[r²SCAN+U] Li2NiF4 [Imma]: formation energy from the elements = -2.80 eV/atom
[r²SCAN] AgNiF6 [P-1]: formation energy from the elements = -1.58 eV/atom
[r²SCAN+U+rVV10] LiCo8O16 [P-1]: formation energy from the elements = -0.95 eV/atom
[r²SCAN] FeAlO3 [R-3]: formation energy from the elements = -2.44 eV/atom
[r²SCAN] NaO [Pm-3m]: formation energy from the elements = -0.82 eV/atom; vs measured: Na2O2 (hexagonal, P-62m): formation enthalpy -513.2 kJ/mol (298 K)
[rev-vdW-DF2] Mg2Al2Se4S [P-3m1]: formation energy from the elements = -1.10 eV/atom
[r²SCAN] Ca3GdTe4 [R-3m]: formation energy from the elements = -1.82 eV/atom
[r²SCAN] LaNi4Zn8 [I4/mmm]: formation energy from the elements = -0.27 eV/atom
[r²SCAN] PrPd4Sb2 [P4_2/mnm]: formation energy from the elements = -0.76 eV/atom
[r²SCAN+U] Li2Mn3(BO3)3 [P-1]: formation energy from the elements = -2.38 eV/atom
[HSE] HfAsSe [Immm]: formation energy from the elements = -1.19 eV/atom
[r²SCAN] Rb2NiAuO4 [Amm2]: formation energy from the elements = -1.09 eV/atom